Computed values

[r2SCAN+rVV10] (101)-oriented α-cristobalite SiO₂ with a single-silanol surface concentration of 4.9 × 10¹⁴ cm⁻², C atom (in C4H15HfN2O3Si; bonded to 3 H and N; C-N 1.47 Å; one of 3 alike) of the adsorbed product of the step Hf-O-H* + SiH(NMe2)3 → Hf-O-SiH(NMe2)2* + HNMe2 (earlier: HfCl4 binds at O-H and loses Cl as HCl, then H2O replaces the grafted group's Cl with OH, releasing HCl (three times)), 0.61 nm⁻² coverage (remark: the product may have lower forms): shortest bond length C-H = 1.09 Å, longest bond length C-H = 1.10 Å, height above the adsorbate-free surface's top heavy atom = 4.4 Å